DFT-LDA predicts that NbSr2SbO7 (Cm) (remark: doubtful: it includes the strain energy of another functional's geometry) has a mixing energy relative to Sr2Nb2O7 and Sr2Sb2O7 in the Cmc21 structure of -15.68 meV per atom.
LAK gives Nb3Sr4SbO14 (Cm) (remark: doubtful: it includes the strain energy of another functional's geometry) a mixing energy relative to Sr2Nb2O7 and Sr2Sb2O7 in the Cmc21 structure of -4.550 meV per atom.